Simulation summary

1. Ga2BiSe4 (space group P4/nnc), neutral Ga vacancy (site 1 of 2), 28-atom cell, from the pure elements: optB86b-vdW (remark: doubtful: it includes the strain energy of another functional's geometry) formation energy 4.24 eV
2. Pd2TeSe3 (space group Pc), neutral vacant Pd site (Va_Pd) (next to 4 Se and 2 Te), 24-atom cell, chemical potentials of the pure elements: MACE-MPA-0 (machine-learned potential) (remark: doubtful: it includes the strain energy of another functional's geometry) formation energy 0.73 eV
3. Mg3ZnO4 (space group R-3m), neutral O vacancy (next to 3 Mg and 3 Zn), 32-atom cell, from the pure elements: AM05 (remark: doubtful: it includes the strain energy of another functional's geometry) formation energy 5.39 eV
4. Hf3SnSe8 (space group P-3m1), neutral vacant Hf site (Va_Hf), 36-atom cell, chemical potentials of the pure elements: optB88-vdW (remark: doubtful: it includes the strain energy of another functional's geometry) formation energy 7.01 eV